rev-vdW-DF2//r²SCAN+rVV10 predicts that dicobalt hexacarbonyl tert-butylacetylene adsorbed on a-SiO2 with an OH site density of 4.1 sites/nm² (1.45 nm² cell) (remark: not checked against measurements; one patch of a glass that a learned potential made; the slab has a lower form) has a molecular adsorption energy (negative if bound) of -0.89 eV.